{"formula": "θ-Al2O3", "sg": "C2/m", "case": "vacancy of Al, in its lowest form at each charge", "xc": "r2SCAN", "remark": "not checked against measurements", "E(-1/-2) - E_VBM [eV]": 1.12, "pressure coefficient of the (-1/-2) transition level relative to the valence band maximum [meV/GPa]": 7, "pressure coefficient of the (-1/-2) transition level relative to the conduction band, as depth below the CBM [meV/GPa]": 38}
{"formula": "(Mn_WV_Se) pair in suspended monolayer 2H-WSe2", "xc": "r2SCAN+rVV10 + spin-orbit coupling", "remark": "such values missed their lab check", "E(-1/-2) - E_VBM [eV]": 1.94, "E_CBM - E(-1/-2) [eV]": -0.53, "position of the -1/-2 defect transition level relative to E_vac [eV]": -3.15}
{"formula": "ordered Hf0.5Zr0.5O2", "sg": "P-1", "case": "C_i center, atomically ordered alloy", "xc": "G0W0 from r2SCAN + r2SCAN relaxation energies", "remark": "a lower state may be missing; a charge may not be stable; the host's gap may be too narrow; not converged with the cell's size; not checked against measurements", "E(+2/+1) - E_VBM [eV]": 3.65, "E(+1/0) - E_VBM [eV]": 3.59}
{"formula": "silicon", "case": "Te_Si–V_Si pair, total magnetic moment 1 μB for q = -1 and 0 μB for q = -2", "xc": "r2SCAN", "remark": "it has rearranged away from the named sites; this method missed its lab check", "E(-1/-2) - E_VBM [eV]": 0.76, "E_CBM - E(-1/-2) [eV]": 0.02}
{"formula": "S replacing one Se atom in isolated 1L pentagonal PdSe2", "xc": "r2SCAN+rVV10 + spin-orbit coupling", "remark": "such values missed their lab check", "E(0/-1) - E_VBM [eV]": 2.21, "E_CBM - E(0/-1) [eV]": -0.61, "position of the 0/-1 defect transition level relative to E_vac [eV]": -3.39}
{"formula": "gallium nitride", "case": "Sn_Ga–V_N pair, total magnetic moment 1 μB for q = +1 and 0 μB for q = 0", "xc": "HISS", "remark": "this method missed its lab check", "E(+1/0) - E_VBM [eV]": 3.11, "E_CBM - E(+1/0) [eV]": 0.95}
{"formula": "monoclinic arsenic tritelluride", "case": "Na_As center, Wyckoff letter i, multiplicity 4, bonded to 3 Te, mean bond length 2.66 Å", "xc": "HSE06", "remark": "a lower state may be missing; spin-orbit coupling matters here, and is left out; this method missed its lab check", "E(0/-2) - E_VBM [eV]": 0.21, "E_CBM - E(0/-2) [eV]": 0.55}
{"formula": "4H-silicon carbide", "case": "Cu_C center, site 2a, first coordination shell 4 × Si, average site–Si distance 1.89 Å", "xc": "G0W0 from r2SCAN + r2SCAN relaxation energies", "remark": "less sure for a partly filled d or f shell; a charge may not be stable; the host's gap may be too narrow; not converged with the cell's size; not checked against measurements", "E(-1/-2) - E_VBM [eV]": 3.13}
{"formula": "zinc-blende InP", "sg": "F-43m", "case": "Fe on In's site, net spin 5 μB at charge 0 and 4 μB at charge -1", "xc": "HISS", "remark": "this level is far from its measurements; this method missed its lab check", "E(0/-1) - E_VBM [eV]": 0.41, "E_CBM - E(0/-1) [eV]": 1.32, "lab value": "InP (F-43m): defect level above the valence band 0.73 eV (for Fe, acceptor), defect level below the conduction band 0.64 eV (for Fe, deep acceptor, substitutional on In site, approximate)"}
{"formula": "C substitutional at the S site of freestanding single-layer 1T-HfS2", "xc": "dielectric-dependent range-separated hybrid r2SCAN", "remark": "one charge is never the lowest in HSE06 (negative U); such values missed their lab check", "E(-1/-2) - E_VBM [eV]": 1.73, "E_CBM - E(-1/-2) [eV]": 1.32, "position of the -1/-2 defect transition level relative to E_vac [eV]": -5.76}
{"formula": "yttrium aluminum nitride YAl3N4", "sg": "Cm", "case": "Co_Al center, ordered-alloy cell, site 2a, N coordination number 4, mean interatomic distance to these N atoms 1.96 Å", "xc": "HSE06", "remark": "less sure for a partly filled d or f shell; the host's gap may be too narrow; this method missed its lab check", "E(0/-1) - E_VBM [eV]": 1.31, "E_CBM - E(0/-1) [eV]": 2.43}
{"formula": "alpha-quartz silica", "sg": "P3221", "case": "As_i center", "xc": "DD-RSH-CAM", "remark": "a lower state may be missing; the host's gap may be too wide; this method missed its lab check", "E(+3/+2) - E_VBM [eV]": 3.11, "E_CBM - E(+3/+2) [eV]": 7.81, "E(+2/+1) - E_VBM [eV]": 4.76, "E_CBM - E(+2/+1) [eV]": 6.17, "E(+1/0) - E_VBM [eV]": 5.12, "E_CBM - E(+1/0) [eV]": 5.80}
{"formula": "polar orthorhombic hafnia", "sg": "Pca21", "case": "Mg_Hf–N_O pair, lowest-energy structure taken separately for each charge", "xc": "HSE06", "remark": "not checked against measurements", "E(+3/+2) - E_VBM [eV]": 1.26, "pressure coefficient of the (+3/+2) transition level relative to the valence band maximum [meV/GPa]": -25, "pressure coefficient of the (+3/+2) transition level relative to the conduction band, as depth below the CBM [meV/GPa]": 34}
{"formula": "wurtzite cadmium selenide", "case": "W_i center", "xc": "DD-RSH-CAM", "remark": "a lower state may be missing; spin-orbit coupling matters here, and is left out; less sure for a partly filled d or f shell; this method missed its lab check", "E(+3/+2) - E_VBM [eV]": 1.72, "E_CBM - E(+3/+2) [eV]": 0.38}
{"formula": "zinc-blende GeSi", "sg": "F-43m", "case": "interstitial N", "xc": "G0W0 from r2SCAN + r2SCAN relaxation energies", "remark": "a lower state may be missing; not converged with the cell's size; not checked against measurements", "E(+1/0) - E_VBM [eV]": 0.43, "E(0/-1) - E_VBM [eV]": 0.65}
{"formula": "cubic boron arsenide", "case": "La_B center", "xc": "r2SCAN with HSE06 band edges", "remark": "not converged with the cell's size; less sure for a partly filled d or f shell", "E(+1/0) - E_VBM [eV]": 0.43, "E_CBM - E(+1/0) [eV]": 1.40}